amorphous InGaZnO<sub>4</sub> cooled from the melt at 3 K/ps, O atom (of a hydroxyl; neighbours Zn at 2.00 Å (which has 5 O), Zn at 2.05 Å (4 O), In at 2.21 Å (5 O); H at 1.001 Å; 1.0 Å from the defect) at interstitial H (charge +1; as a hydroxyl; nearest metals Zn at 2.4 Å, Zn at 2.4 Å, In at 2.5 Å, Ga at 2.6 Å and Ga at 2.9 Å), 1 eV broadening, energies calibrated against the measured ZnO peak | r2SCAN with half a core hole (remark: not checked against measurements; a learned potential made the glass; includes a lasting rearrangement of the glass) | O K-edge XANES peak height (absolute cross section, peak 1 of 2) 1.49 Mb | σ<sub>abs</sub> at O K-edge peak 2 of 2 0.49 Mb
indium gallium oxide (amorphous, 1 In per 5 Ga), O atom (neighbours Ga at 1.81 Å (which has 5 O), Ga at 1.84 Å (4 O), Ga at 2.31 Å (6 O)), quenched, defect-free, sample ID 2, 1 eV broadening applied, energy calibrant: measured ZnO peak | r2SCAN with half a core hole (remark: not checked against measurements; a learned potential made the glass) | O K-edge peak absorption cross section (single peak) 1.17 Mb